DFT results

r2SCAN run on InZr3N [P4/mbm] finished: D(EF) = 0.47 per eV per atom
r2SCAN run on PtRuNiV [Pmmm] finished: number of 5d electrons per platinum atom in filled states = 8.9, normalized first moment of the occupied Pt 5d projected density of states about EF = -4.33 eV
r²SCAN+rVV10 run on SnAsTe3 [R3m] finished: real permittivity ε′ at 633 nm = 4.0, ε2 at 633 nm = 39
r2SCAN run on RuSr3N3 [Cmcm] finished: B0 = 79 GPa
r2SCAN run on Pd3NiTi2HfAs4 [Pm] finished: Bader partial charge averaged over Hf sites = 1.73 e, Bader partial charge averaged over Ti sites = 1.48 e, Bader partial charge averaged over Ni sites = -0.08 e, Bader partial charge averaged over Pd sites = -0.49 e, Bader partial charge averaged over As sites = -0.78 e
r²SCAN shifted to the HSE06 gap run on BiBaO2F [P2_1/m] finished: n∞ = 1.85, clamped-ion dielectric permittivity ε(∞) = 3.43, refractive index n (λ = 589 nm) = 1.90, optical anisotropy Δn in the long-wavelength limit = 0.111, birefringence at 589 nm = 0.130, Abbe number Vd = 23
r2SCAN run on V6SiC4 [Cmcm] finished: 44 component of the elastic stiffness tensor in Voigt notation = 117 GPa, 55 component of the elastic stiffness tensor in Voigt notation = 185 GPa, 66 component of the elastic stiffness tensor in Voigt notation = 204 GPa
r2SCAN run on Cu2BaLi2P2 [R-3m] finished: shortest Cu–P distance = 2.37 Å, shortest Li–P distance = 2.57 Å, shortest Ba–P distance = 3.31 Å
r2SCAN run on SnIrNi4 [C2/m] finished: volume = 12.6 Å³ per atom
r²SCAN+U run on Cd2CuAgF8 [P-1] finished: E_f = -2.04 eV atom⁻¹
HSE06 run on Cr2K2GeS6 [C2/m] finished: computed minimum direct energy gap = 2.41 eV
r2SCAN run on ZnHg2BaF8 [P2/m] finished: volume = 15.4 Å³ per atom
r2SCAN run on MgAs4 [P41212] finished: splitting of the top two valence bands = 0.02 eV
r2SCAN run on AgPd2Ti [P4/mmm] finished: plasma frequency ωp = 4.01 eV, root-mean-square Fermi velocity = 4.18 ×10⁵ m/s, ρ0λ product = 13.7 ×10⁻¹⁶ Ω m², minimum plasma energy ħω_p = 3.94 eV, largest principal plasma frequency = 4.14 eV, figure of merit ρλ along the optimal transport axis = 13.0 ×10⁻¹⁶ Ω m²
r2SCAN run on Mn6Nb5Ti [Immm] finished: shortest Nb–Mn distance = 2.60 Å, shortest Ti–Mn distance = 2.63 Å
r²SCAN+rVV10 run on Cd3AsBrCl2 [Pm] finished: shortest Cd–Cl distance = 2.48 Å, shortest Cd–As distance = 2.53 Å, shortest Cd–Br distance = 2.70 Å